Simulation summary

Task: estimate the r2SCAN meta-GGA result for monoclinic ordered Bi$_{2}$S$_{0.5}$Se$_{2.5}$ (C2/m, no. 12).
Answer: formation energy -0.35 eV/atom

Q: What does r2SCAN meta-GGA give for monoclinic Al3 Ca3 Co1 Cu2 Sr3 (Cm, no. 8) (at 0.5 GPa)?
A: The lattice constant a is 7.417 Å, the lattice constant b is 12.80 Å, the lattice constant c is 8.024 Å, the density is 2.975 g/cm³, the mean distance to the nearest neighbour is 2.791 Å and the shortest distance from Sr to its first shell of neighbours is 3.243 Å.

Task: estimate the HSE06 hybrid DFT result for tetragonal Al1 Ga2 N1 P2 (I$\bar{4}$m2, no. 119) (-1.5% uniaxial strain along [001]).
Answer: theoretical smallest direct gap 1.655 eV

Task: estimate the PET-MAD-S 1.6 (machine-learned potential) result for monoclinic ordered RaBa$_{0.5}$Sr$_{1.5}$Se$_{3}$ (Cm, no. 8).
Answer: volume 34.7 Å³/atom